Simulation summary

vdW-DF2 gives Li4Ba4Bi3Sb [I4mm] (remark: doubtful: it includes the strain energy of another functional's geometry) an energy of mixing ΔE_mix (reference states: LiBaBi and LiBaSb, both in space group P4/nmm) of 0.948 meV per atom.